Simulation summary

SCAN predicts that hP12-WB$_2$ (space group No. 194) ((10$\bar{1}$0) in-plane biaxial strain of -1.6%) has a density of electronic states g(E) within roughly 0.4 eV on either side of the Fermi level of 0.241 states/eV per atom.

TPSS gives ordered LiTa$_{0.5}$Nb$_{0.5}$O$_3$ (space group No. 148) ((0001) in-plane biaxial strain of -0.8%) a m$_h$* (harmonic average over directions) of 1.664 mₑ.

MACE-MPA-0 (machine-learned potential) gives Li$_5$TiNAs$_2$ (space group No. 123) an atomic volume of 13.9 Å^3/atom.

SevenNet-0 (machine-learned potential) gives TiNbCo$_6$ (space group No. 123) (uniaxial [001] strain of -1%) a strain energy per atom of 0.294 meV per atom and a longitudinal stress in uniaxial tension (+) or compression (−) of -0.814 GPa.

r²SCAN predicts that In3GaSbP3 (space group R3m) (remark: without LO-TO splitting) has a maximum zone-center phonon frequency (no LO-TO splitting) of 313 cm-1.

GGA-PBE gives LuH2Cl (space group P6/mmm) (on the lattice of YH2Cl) (remark: without LO-TO splitting) a maximum zone-center phonon frequency (no LO-TO splitting) of 1256 cm-1.

r²SCAN+rVV10 gives magnesite (MgCO3) (space group R-3c) an electron band mass of 1.19 mₑ.

PET-OMat-S (machine-learned potential) gives Cd₃SSeTe (space group P3m1) (ε_biax = +1.5% in the (0001) plane) an atomic volume of 31.2 Å^3/atom.

r²SCAN gives Re2AgZn (space group P4/mmm) a crystal density of 15.08 g/cm³, a mean nearest-neighbour distance of 2.611 Å, a lattice constant a of 2.611 Å, a c-axis lattice parameter of 8.815 Å and a ⟨d$_{NN}$⟩ (Zn site, 8-fold coordination) of 2.702 Å.

SevenNet-0 (machine-learned potential) predicts that ordered Ta$_{0.6}$Nb$_{0.4}$C (space group No. 12) has a G$_H$ of 132.4 GPa, a Hill Young's modulus E$_H$ of 347.1 GPa, a Poisson's ratio ν$_H$ in the Hill approximation of 0.311, an aggregate compressional wave velocity V$_P$ of 6.462 km/s, a polycrystalline transverse sound velocity of 3.384 km/s and a Debye temperature Θ$_D$ from the average sound velocity of 501.8 K.

In experiments on unstrained HgTe (sphalerite, F-43m), the density is 8.0855 g/cm³ (298 K, X-ray density). GGA-PBE predicts that HgTe (space group P3221) (+0.5% biaxial strain in the (0001) plane) has a lattice constant a of 4.768 Å, a c-axis lattice parameter of 10.38 Å, a crystal density of 7.998 g/cm³, a mean nearest-neighbour distance of 2.734 Å, a minimum distance from Hg to its nearest neighbors of 2.734 Å and a maximum distance from Hg to its first-shell neighbors of 2.734 Å.

GGA-PBEsol gives Ba2CaTeO6 (space group Fm-3m) (at 12 GPa) an atomic volume of 13.6 Å^3/atom.